Calculated properties

Compound & Space group & Case & Theory & Tensile surface stress τ averaged over in-plane directions [N/m] \\
\hline
tetragonal BaCdSb2 & No. 139 & (101) slab, terminated by a half layer of Sb, with Sb and Cd beneath & r2SCAN+rVV10 & 0.2 \\